DFT results

| formula | space group | method | average distance from Fe to its 7 nearest neighbors [angstrom] | average distance from Ni to its 7 nearest neighbors [angstrom] |
|---|---|---|---|---|
| OsFe2NiB4 | Pm | DFT-PBE | 2.164 | 2.252 |